DFT results

| formula | symmetry | case | theory | remark | direction-averaged residual resistivity per atomic percent in the dilute limit [μΩ cm per at.%] | dilute-limit defect resistivity per at.% for current along a [μΩ cm per at.%] | specific residual resistivity along the c axis (dilute limit) [μΩ cm per at.%] |
|---|---|---|---|---|---|---|---|
| Al4Ca | I4/mmm | interstitial C | r²SCAN + defect scattering theory | not checked against measurements; may depend on the cell's size | 56.3 | 37.2 | 94.6 |